α-cristobalite SiO$_{2}$(101) surface with 4.9 single silanol groups per nm², band of the O-H stretch of OH bonded to Si (one mode per cell) at the reacting site before the step In-O-H* + HfCl4 → In-O-HfCl3* + HCl (earlier: InMe3 binds at O-H and loses Me as CH4, then H2O replaces the grafted group's Me with OH, releasing CH4 (twice)), computational cell 1.6 nm² in area | PBEsol (remark: such values missed their lab check in r2SCAN+rVV10) | vibrational frequency in the harmonic approximation 3605 1/cm
tungstenite (tungsten disulfide) (P6$_{3}$/mmc, No. 194), N$_\text{S}$–Ta$_\text{W}$, 2H polytype, at the measured lattice, charge -1, Cs symmetry, local vibrational mode: the highest of 4 | r²SCAN | vibrational frequency in the harmonic approximation 618 1/cm | ν̃_harm (¹⁴N → ¹⁵N at the defect's N) 599 1/cm
bixbyite yttrium oxide, F$_\text{O}$–Si$_\text{Y}$, charge -1, C1 symmetry, local vibrational mode: the highest of 2, mainly a stretch of O-Si | HSE06 at r²SCAN's lattice (remark: its lab check passed, but had no case like this) | vibrational frequency in the harmonic approximation 763 1/cm
germanium, Si$_\text{Ge}$–Si$_\text{Ge}$, at the measured lattice, charge 0, D3d symmetry, local vibrational mode: the highest of 3, shared by the defect's Si and Si | RPBE | harmonic mode frequency ω (64-site supercell, Brillouin zone sampled at one point) 456 1/cm
amorphous InGaZnO$_{4}$ with a surface OH density of 6.9 nm⁻², band of the bend of OH bonded to Al and In (the lower in wavenumber of 2 such; 2 modes per cell) at the reacting site after the step O-H* + AlMe3 → O-AlMe2* + CH4, computational cell 1.2 nm² in area | rev-vdW-DF2 (remark: such values missed their lab check in r2SCAN+rVV10; one small patch, and a learned potential made the glass; the product may have lower forms; less sure, as it couples to atoms that were held) | intensity-weighted mean harmonic frequency 382 1/cm
adsorbate-free Ru(0001), band of the symmetric Ru-Mo stretch of Mo bonded to two Cl and four Ru (mixed with the symmetric Mo-Cl stretch of Cl bonded to Mo and Ru; one mode per cell) at the reacting site after the step MoCl3* → MoCl2* + Cl* (earlier: MoCl5 dissociates at its bond to Cl, then the fragment gives Cl to the face), computational cell 1.0 nm² in area | PBEsol (remark: such values missed their lab check in r2SCAN+rVV10; other bonds also changed, which the equation doesn't show; the product may have lower forms) | vibrational frequency in the harmonic approximation 315 1/cm
zinc selenide, Cl$_\text{Se}$–H$_\text{i}$, charge 0, C2v symmetry, local vibrational mode: the highest of 4, an asymmetric Zn-H-Zn stretch | r²SCAN (remark: rough, as the stretch pulls hard on its neighbours) | vibrational frequency in the harmonic approximation 1622 1/cm | harmonic mode frequency ω (64-site supercell, Brillouin zone sampled at one point) 1623 1/cm | harmonic vibrational frequency of the deuterated defect (H → D) 1151 1/cm
Si(100)-(2×1) with the dangling bond of each dimer atom saturated by H, band of the O-C stretch of CH3 bonded to O (mixed with the C-C stretch of CH2 bonded to C and Si; 3 modes per cell) at the reacting site after the step Si-H* + Si(nPr)(OMe)3 → Si-Si(nPr)(OMe)2* + MeOH, computational cell 1.2 nm² in area | PBEsol (remark: the product may have lower forms) | intensity-weighted mean harmonic frequency 1077 1/cm